HSE06 ΔSCF on r2SCAN geometries run on amorphous In-Zn-O with In:Zn = 5:1, In atom (neighbours O at 2.13, 2.15, 2.16, 2.18, 2.25 and 2.26 Å; nearest metal In at 3.20 Å; 2.8 Å from the defect) at interstitial H (charge +1; as a hydroxyl; nearest metals In at 2.6 Å, In at 2.7 Å, In at 2.8 Å, In at 2.9 Å and In at 3.0 Å) (remark: not checked against measurements; a learned potential made the glass; without the cell's charged background, about 0.2 eV higher per unit of positive charge) finished: E_B(In 3d) − ⟨E_B(In 3d, defect-free film)⟩ = 0.04 eV
r2SCAN ΔSCF run on amorphous 1:4:1 indium-gallium-zinc oxide, In atom (with a share of the trapped electrons; neighbours O at 2.08, 2.12, 2.18, 2.54 and 2.60 Å; nearest metal Ga at 3.01 Å; 1.94 Å from the defect) at an O vacancy (charge 0; the missing O was bonded to 1 In and 2 Ga; nearest metals Ga at 1.3 Å, In at 1.9 Å, Ga at 2.0 Å, Zn at 3.3 Å and Ga at 3.4 Å) (remark: not checked against measurements; a learned potential made the glass) finished: E_B(In 3d) − ⟨E_B(In 3d, defect-free film)⟩ = -0.16 eV
r2SCAN ΔSCF run on amorphous In-Ga-Zn oxide (In:Ga:Zn = 2:1:1), In atom (neighbours O at 2.09, 2.13, 2.15, 2.19 and 2.22 Å; H at 1.83 Å; nearest metal Zn at 2.85 Å; 1.83 Å from the defect) at interstitial H (charge -1; as H on metal; nearest metals In at 1.8 Å, In at 1.9 Å, Zn at 2.7 Å, Zn at 3.0 Å and In at 3.2 Å) (remark: not checked against measurements; a learned potential made the glass; usually not the lowest form at this charge; without the cell's charged background, about 0.2 eV higher per unit of positive charge) finished: E_B(In 3d) − ⟨E_B(In 3d, defect-free film)⟩ = -0.55 eV
HSE06 ΔSCF on r2SCAN geometries run on amorphous In-Ga oxide (In:Ga = 3:1), In atom (neighbours O at 2.10, 2.20, 2.20, 2.20 and 2.39 Å; H at 1.89 Å; nearest metal In at 3.04 Å; 1.89 Å from the defect) at an O vacancy holding one H (charge +1; as H on metal; the missing O was bonded to 3 In and 1 Ga; nearest metals In at 2.1 Å, In at 2.1 Å, Ga at 2.4 Å, In at 2.6 Å and In at 3.6 Å) (remark: not checked against measurements; a learned potential made the glass; without the cell's charged background, about 0.2 eV higher per unit of positive charge) finished: E_B(In 3d) − ⟨E_B(In 3d, defect-free film)⟩ = 0.35 eV
r2SCAN ΔSCF run on amorphous 5:1:6 indium-gallium-zinc oxide, In atom (with a share of the trapped electrons; neighbours O at 2.15, 2.17, 2.24 and 2.49 Å; nearest metal Zn at 2.72 Å; 3.1 Å from the defect) at interstitial H (charge -1; as a hydroxyl; nearest metals Zn at 2.4 Å, Zn at 2.4 Å, In at 2.6 Å, In at 2.7 Å and Ga at 3.1 Å) (remark: not checked against measurements; a learned potential made the glass; it may ionize in a larger cell; metals trap two of the electrons, and in HSE06 such forms are almost never as stable as charge +1; without the cell's charged background, about 0.2 eV higher per unit of positive charge) finished: E_B(In 3d) − ⟨E_B(In 3d, defect-free film)⟩ = -0.55 eV
PBEsol ΔSCF on r2SCAN geometries run on diamond-cubic germanium in Fd-3m, nitrogen–indium complex (NGe–InGe), at the measured lattice, charge 0, atom: In with 1 N at 2.34 Å and 3 Ge at 2.60 to 2.61 Å, part of the defect (remark: such values missed their lab check, which had only other elements; one k-point can split like atoms by about 0.3 eV; less sure, as charge may have moved towards the hole) finished: In 3d core-level shift with respect to In_Ge in the -1 charge state = 0.68 eV
r2SCAN ΔSCF run on amorphous In-Zn oxide (In:Zn = 2:1), In atom (neighbours O at 2.08, 2.08, 2.09, 2.21 and 2.25 Å; nearest metal In at 3.14 Å; 2.89 Å from the defect) at interstitial H (charge +1; as a hydroxyl; nearest metals Zn at 2.4 Å, In at 2.6 Å, Zn at 2.8 Å, In at 2.9 Å and In at 2.9 Å) (remark: not checked against measurements; a learned potential made the glass; without the cell's charged background, about 0.2 eV higher per unit of positive charge) finished: E_B(In 3d) − ⟨E_B(In 3d, defect-free film)⟩ = 0.24 eV
LAK ΔSCF on r2SCAN geometries run on amorphous In2O3, In atom (with a share of the trapped electrons; neighbours O at 2.08, 2.09, 2.15 and 2.47 Å; nearest metal In at 2.82 Å; 4.18 Å from the defect) at interstitial H (charge -1; as a hydroxyl; nearest metals In at 2.5 Å, In at 2.6 Å, In at 2.8 Å, In at 2.9 Å and In at 3.3 Å) (remark: not checked against measurements; a learned potential made the glass; it may ionize in a larger cell; metals trap two of the electrons, and in HSE06 such forms are almost never as stable as charge +1; without the cell's charged background, about 0.2 eV higher per unit of positive charge) finished: E_B(In 3d) − ⟨E_B(In 3d, defect-free film)⟩ = -0.34 eV
HSE06 ΔSCF on r2SCAN geometries run on amorphous InGaZnO4 (a-InGaZnO4), metal atom (of those within 4 Å) whose 1s level changes most at interstitial H (charge +1) (remark: not checked against measurements; a learned potential made the glass; without the cell's charged background, about 0.2 eV higher per unit of positive charge; some sites include a lasting rearrangement of the glass) finished: minimum In 3d core-level shift (CLS) across 13 In sites, referenced to the mean In binding energy in the defect-free film = -0.65 eV, In 3d core-level binding energy shift relative to the In average in the defect-free film (maximum over 13 sites where the atom is In) = 0.68 eV, mean In 3d core-level binding-energy shift over the 6 sites bonded to 6 O (relative to the In mean in the defect-free film) = -0.13 eV
HSE06 ΔSCF on r2SCAN geometries run on amorphous 3:2:1 indium-gallium-zinc oxide, In atom (neighbours O at 2.04, 2.10, 2.10, 2.12, 2.37 and 2.50 Å; nearest metal Zn at 3.05 Å; 2.33 Å from the defect) at interstitial H (charge +1; as a hydroxyl; nearest metals In at 2.3 Å, In at 2.5 Å, In at 2.6 Å, Zn at 2.7 Å and In at 2.8 Å) (remark: not checked against measurements; a learned potential made the glass; without the cell's charged background, about 0.2 eV higher per unit of positive charge) finished: E_B(In 3d) − ⟨E_B(In 3d, defect-free film)⟩ = 0.32 eV
r2SCAN ΔSCF run on amorphous In-Ga-O with In:Ga = 2:1, In atom (neighbours O at 2.11, 2.14, 2.22, 2.25, 2.28 and 2.29 Å; nearest metal Ga at 3.14 Å; 2.23 Å from the defect) at an O vacancy (charge +2; the missing O was bonded to 2 In and 1 Ga; nearest metals In at 2.2 Å, In at 2.2 Å, Ga at 2.9 Å, In at 3.1 Å and Ga at 3.2 Å) (remark: not checked against measurements; a learned potential made the glass; without the cell's charged background, about 0.2 eV higher per unit of positive charge) finished: E_B(In 3d) − ⟨E_B(In 3d, defect-free film)⟩ = 0.21 eV
r2SCAN ΔSCF run on amorphous In-Ga-Zn oxide (In:Ga:Zn = 5:1:3), In atom (with a share of the trapped electrons; neighbours O at 2.08, 2.12, 2.17 and 2.59 Å; nearest metal In at 3.03 Å; 1.7 Å from the defect) at an O vacancy (charge 0; the missing O was bonded to 2 In, 1 Ga and 1 Zn; nearest metals In at 1.7 Å, In at 1.9 Å, Zn at 2.6 Å, Ga at 3.2 Å and Ga at 3.3 Å) (remark: not checked against measurements; a learned potential made the glass) finished: E_B(In 3d) − ⟨E_B(In 3d, defect-free film)⟩ = -0.26 eV
LAK ΔSCF on r2SCAN geometries run on amorphous 1:3:6 indium-gallium-zinc oxide, In atom (neighbours O at 2.06, 2.07, 2.15, 2.17 and 2.62 Å; nearest metal Ga at 2.93 Å; 2.51 Å from the defect) at an O vacancy (charge +2; the missing O was bonded to 1 In, 1 Ga and 2 Zn; nearest metals Ga at 2.2 Å, Zn at 2.2 Å, Zn at 2.3 Å, In at 2.5 Å and Zn at 2.9 Å) (remark: not checked against measurements; a learned potential made the glass; without the cell's charged background, about 0.2 eV higher per unit of positive charge) finished: E_B(In 3d) − ⟨E_B(In 3d, defect-free film)⟩ = 0.69 eV
LAK ΔSCF on r2SCAN geometries run on amorphous In-Ga-O with In:Ga = 1:2, In atom (neighbours O at 2.07, 2.08, 2.11, 2.12 and 2.26 Å; nearest metal Ga at 3.02 Å; 2.19 Å from the defect) at an O vacancy (charge +2; the missing O was bonded to 2 In and 1 Ga; nearest metals Ga at 2.1 Å, In at 2.2 Å, In at 2.4 Å, Ga at 2.9 Å and Ga at 3.4 Å) (remark: not checked against measurements; a learned potential made the glass; without the cell's charged background, about 0.2 eV higher per unit of positive charge) finished: E_B(In 3d) − ⟨E_B(In 3d, defect-free film)⟩ = -0.06 eV
LAK ΔSCF on r2SCAN geometries run on amorphous In-Ga-Zn oxide (In:Ga:Zn = 10:1:1), In atom (neighbours O at 2.05, 2.09, 2.11, 2.16 and 2.24 Å; nearest metal In at 3.13 Å; 3.68 Å from the defect) at an O vacancy (charge +2; the missing O was bonded to 3 In and 1 Ga; nearest metals Ga at 2.0 Å, In at 2.3 Å, In at 2.4 Å, In at 2.9 Å and In at 3.5 Å) (remark: not checked against measurements; a learned potential made the glass; includes a lasting rearrangement of the glass; without the cell's charged background, about 0.2 eV higher per unit of positive charge) finished: E_B(In 3d) − ⟨E_B(In 3d, defect-free film)⟩ = -0.02 eV
HSE06 ΔSCF on r2SCAN geometries run on amorphous 1:1:2 indium-gallium-zinc oxide, In atom (neighbours O at 2.11, 2.12, 2.14, 2.18, 2.19 and 2.30 Å; nearest metal In at 3.08 Å), sample 7, generated by quenching, no defect introduced (remark: not checked against measurements; a learned potential made the glass) finished: E_B(In 3d) − ⟨E_B(In 3d, defect-free film)⟩ = -0.48 eV
PBEsol ΔSCF on r2SCAN geometries run on zinc-blende indium phosphide, technetium replacing indium (TcIn), charge 0, atom: In with 4 P at 2.56 to 2.60 Å, 4.1 Å from the defect (remark: such values missed their lab check, which had only other elements; one k-point can split like atoms by about 0.3 eV) finished: In 3d core-level shift (CLS) referenced to the ideal bulk crystal = -0.13 eV
r2SCAN ΔSCF run on amorphous In-Ga-Zn oxide (In:Ga:Zn = 4:1:1), metal with a share of the trapped electrons at an O vacancy (charge 0) (remark: not checked against measurements; a learned potential made the glass; some sites may ionize in a larger cell; some sites aren't minima in HSE06; some sites include a lasting rearrangement of the glass) finished: In 3d core-level shift (CLS) averaged over 36 In sites and referenced to the mean In binding energy in the defect-free film = -0.24 eV, minimum In 3d core-level shift (CLS) across 36 In sites, referenced to the mean In binding energy in the defect-free film = -0.59 eV, In 3d core-level binding energy shift relative to the In average in the defect-free film (maximum over 36 sites where the atom is In) = 0.23 eV, site-to-site variation (1σ) in the In 3d core-level shift across the 36 sites where the atom in question is In = 0.21 eV, mean In 3d core-level binding-energy shift over the 5 sites bonded to 3 O (relative to the In mean in the defect-free film) = -0.12 eV, mean In 3d core-level binding-energy shift over the 24 sites bonded to 4 O (relative to the In mean in the defect-free film) = -0.28 eV